Calculated properties

In2Bi [No. 63] | r2SCAN+rVV10 | free-carrier plasma energy without interband screening 7.09 eV | minimum Drude plasma frequency over polarization directions 6.67 eV | lowest-energy plasmon 12.16 eV | plasmonic figure of merit −ε′/ε″ at 633 nm 0.64 | solar energy absorption of an opaque layer 21 % | fraction of daylight transmitted by a 10-nm-thick film 13 %
PdPt6Sb2 [No. 71] | r2SCAN | free-carrier plasma energy without interband screening 4.53 eV | minimum Drude plasma frequency over polarization directions 3.13 eV | lowest-energy plasmon 13.37 eV | plasmonic figure of merit −ε′/ε″ at 633 nm 0.28 | solar energy absorption of an opaque layer 38 % | fraction of daylight transmitted by a 10-nm-thick film 26 %
LaYMg2Ag4 [No. 166] | r2SCAN | free-carrier plasma energy without interband screening 4.59 eV | minimum Drude plasma frequency over polarization directions 3.89 eV | lowest-energy plasmon 10.79 eV | plasmonic figure of merit −ε′/ε″ at 633 nm 0.53 | solar energy absorption of an opaque layer 37 % | fraction of daylight transmitted by a 10-nm-thick film 39 %
Nb2NiTe6 [No. 12] | r2SCAN+rVV10 | free-carrier plasma energy without interband screening 1.96 eV | minimum Drude plasma frequency over polarization directions 0.73 eV | lowest-energy plasmon 18.06 eV | solar energy absorption of an opaque layer 57 % | fraction of daylight transmitted by a 10-nm-thick film 35 % | spectral width of the hyperbolic regime 0.05 eV
LaScTaIr2 [No. 119] | r2SCAN | free-carrier plasma energy without interband screening 3.00 eV | minimum Drude plasma frequency over polarization directions 2.52 eV | lowest-energy plasmon 12.62 eV | plasmonic figure of merit −ε′/ε″ at 633 nm 0.05 | solar energy absorption of an opaque layer 46 % | fraction of daylight transmitted by a 10-nm-thick film 28 %
Mg4IrAg2 [No. 166] | r2SCAN | free-carrier plasma energy without interband screening 5.34 eV | minimum Drude plasma frequency over polarization directions 4.58 eV | lowest-energy plasmon 10.77 eV | plasmonic figure of merit −ε′/ε″ at 633 nm 0.16 | solar energy absorption of an opaque layer 34 % | fraction of daylight transmitted by a 10-nm-thick film 21 %
CaCuMg6O8 [No. 123] | r2SCAN+U | free-carrier plasma energy without interband screening 1.29 eV | minimum Drude plasma frequency over polarization directions 0.17 eV | lowest-energy plasmon 19.83 eV | interband absorption onset energy 0.63 eV | solar energy absorption of an opaque layer 90 % | fraction of daylight transmitted by a 10-nm-thick film 95 %
ScRuIrSn [No. 216] | r2SCAN | free-carrier plasma energy without interband screening 1.60 eV | lowest-energy plasmon 14.71 eV | solar energy absorption of an opaque layer 50 % | fraction of daylight transmitted by a 10-nm-thick film 25 % | interband ε2 averaged over 800–2500 nm 21
Nb14RhGa [No. 65] | r2SCAN | free-carrier plasma energy without interband screening 4.58 eV | minimum Drude plasma frequency over polarization directions 3.77 eV | lowest-energy plasmon 11.75 eV | plasmonic figure of merit −ε′/ε″ at 633 nm 0.37 | solar energy absorption of an opaque layer 31 % | fraction of daylight transmitted by a 10-nm-thick film 18 %
LaNi2Ga [No. 166] | r2SCAN | free-carrier plasma energy without interband screening 4.84 eV | minimum Drude plasma frequency over polarization directions 3.77 eV | lowest-energy plasmon 12.66 eV | plasmonic figure of merit −ε′/ε″ at 633 nm 0.26 | solar energy absorption of an opaque layer 40 % | fraction of daylight transmitted by a 10-nm-thick film 29 %
Ti2Ni2Sn [No. 65] | r2SCAN | free-carrier plasma energy without interband screening 3.98 eV | minimum Drude plasma frequency over polarization directions 2.33 eV | lowest-energy plasmon 15.41 eV | solar energy absorption of an opaque layer 43 % | fraction of daylight transmitted by a 10-nm-thick film 20 % | spectral width of the hyperbolic regime 0.00 eV
Sr2Au2Zn [C2/m] | r2SCAN | free-carrier plasma energy without interband screening 3.26 eV | minimum Drude plasma frequency over polarization directions 2.71 eV | lowest-energy plasmon 8.24 eV | plasmonic figure of merit −ε′/ε″ at 633 nm 0.74 | solar energy absorption of an opaque layer 36 % | fraction of daylight transmitted by a 10-nm-thick film 40 %